compound  system  method  remark  net atomic charge on the attacked Al (Bader) [e]  partial charge (Bader) on the leaving O [e]
LaAlO3 (amorphous)  reaction Al-O + CH3OH → Al-OCH3 + H-O of one molecule with one Al-O bond, at one 1.72 Å bond picked for a low transition state, with the attacked Al bonded to 4 O, and the leaving O to 1 Al and 2 La at angles of 103° and 143° to the bond, before the molecule comes  r²SCAN+rVV10  a learned potential made the glass  2.46  -1.48